formula; space group; system; method; remark; result; measured
LaAu4; I4/mmm; -; PET-OMAD-S (machine-learned potential); without LO-TO splitting; top optical phonon 170 cm-1; -
L10 MnAl; -; -; r²SCAN+rVV10; -; "density of states within about 0.4 eV of the Fermi level 0.514 states/eV per atom; spin polarisation near the Fermi level -42.35 %; largest spin moment on one atom 2.858 μB"; MnAl (τ, P4/mmm): ordered moment 1.94 μB (for Mn)
lithium barium copper arsenide (LiBa₂CuAs₂); P6̄m2; -; PET-MAD-S 1.6+D3(BJ) (machine-learned potential); -; "elastic constant C44 36.32 GPa; Poisson's ratio (Hill average) 0.199; longitudinal speed of sound in a polycrystal 4.202 km/s; transverse speed of sound in a polycrystal 2.576 km/s; elastic Debye temperature 288.1 K"; -
LaPd2; Fd-3m; -; PBEsol; without LO-TO splitting; top optical phonon 240 cm-1; -
AlBN₂; P3m1; -; HSE06+BSE; -; refractive index at 589 nm with excitons 2.323; -
potassium gold selenide (KAuSe₂); P4/mbm; -3% biaxial strain in the (100) plane; HSE06; -; "calculated smallest direct gap 2.036 eV; energy relative to the unstrained cell 10.48 meV/atom; mean in-plane stress, positive in tension -2.010 GPa"; -
Sc₆B₂InSn; Fm3̄m; -; PBEsol; -; bulk modulus 86 GPa; -
Lu-Au compound LuAu₄; I4/mmm; -; vdW-DF-cx; -; energy of formation -0.44 eV/atom; -
BaHfAs₂O₈; C2/m; -; PBEsol; -; "mean electronic relative permittivity 3.288; long-wavelength refractive index (mean over directions) 1.813"; -
V-Mo-Pt-Ni compound VMoPtNi; Pmmm; -; HSE06; -; calculated band gap 0.00 eV; -
magnesium tin selenide (Mg₄SnSe₅); Immm; -; optB88-vdW; -; volume 22.9 Å³/atom; -
magnesium cadmium mercury telluride (Mg₂CdHgTe₄); P3m1; +2% biaxial strain in the (0001) plane, other dimensions held; HSE06; -; lowest optical phonon at the zone centre (negative if imaginary) 24.24 cm⁻¹; -
B12AsP; R3m; -; PET-OMAD-S (machine-learned potential); -; energy of formation -0.22 eV/atom; -
Ir-Ag-Cu-Al compound IrAgCu₂Al₄; P3m1; -; HSE06; -; energy of formation -0.43 eV/atom; -
RaSrSe2; R-3m; -; PBEsol; -; volume 33.9 Å³/atom; -
In₅N₃Sb₂; R3̄m; on the lattice of In5N3As2; r²SCAN; -; density of states within about 0.2 eV of the Fermi level 0.240 states/eV per atom; -